r2SCAN+rVV10 run on GeN2I2 [C2/m] finished: electron mass parallel to the b-axis = 0.26 mₑ, effective electron mass in the a direction = 0.27 mₑ, me* (⊥ ab) = 34 mₑ
DFT (r2SCAN) run on ZrSnS2 [R-3m] finished: DOS(EF) = 0.50 per eV per atom